Calculated properties

D03 Fe3Ni was studied in PBE, where its average volume per atom equals 11.7 Å^3/atom. rhombohedral BaLaMn2O6 (#155) was studied in r2SCAN, where its ρ equals 6.74 g/cm^3, its energy of cohesion equals 5.73 eV/atom and its N(EF) equals 0.106 per eV per atom. Within LDA, tetragonal BaCu2As2 (#139) is found to have a ρ of 7.18 g/cm^3 and a N(EF) of 0.45 per eV per atom. Cu2MnSnSe4 (I-4) was studied in r2SCAN+rVV10, where its average volume per atom equals 23.3 Å^3/atom. monoclinic MgBe2O3 (#9) was studied in HSE06, where its net spin moment equals 0.00 μB per atom. Measurements on WO3 (yellow, P21/c) find a formation enthalpy of -840 kJ/mol (298 K). pyrochlore tungsten(VI) oxide was studied in r2SCAN, where its enthalpy of formation equals -2.26 eV/atom. Within HSE06, anatase-type stannic oxide is found to have a net spin moment of 0.00 μB per atom. Within an optimally tuned hybrid (PBE-based, with a spin-orbit correction), TlTaKrCl6 (F-43m) is found to have a theoretical direct–fundamental bandgap difference (optimally tuned hybrid functional) of 0.00 eV. monoclinic NdO(OH) (#11) was studied in r2SCAN (remark: 4f moments left out), where its net spin moment equals 0.00 μB per atom. Experiment gives Fe3N (P6322) a saturation moment per atom of 1.51 μB (average per Fe atom). orthorhombic triiron nitride (Fe3N) (#20) was studied in r2SCAN, where its net spin moment equals 0.00 μB per atom. tetragonal Fe3NiAs2 (#99) was studied in r2SCAN, where its ρ equals 7.85 g/cm^3, its energy of cohesion equals 4.14 eV/atom and its N(EF) equals 0.40 per eV per atom. Experimentally, Pm2O3 (C2/m) has a density of 7.48 g/cm³ (B-form (monoclinic)). Within PBEsol, monoclinic promethium(III) oxide is found to have a ρ of 7.46 g/cm^3.